First-principles data

formula; symmetry; theory; result
Mn3O8Te; P1, triclinic; r2SCAN+U; separation of the two highest valence bands in the VBM spin channel 0.36 eV
cobalt indium telluride CoIn2Te4; I-42m, tetragonal; r2SCAN+rVV10; separation of the two highest valence bands in the VBM spin channel 0.06 eV
Fe2O9S2; C2/m, monoclinic; r2SCAN+U; separation of the two highest valence bands in the VBM spin channel 0.01 eV
Na4(O2)F5; C2/m; DFT-r2SCAN; "separation of the two highest valence bands in the VBM spin channel 0.52 eV; energy distance to the opposite-spin VBM 0.54 eV"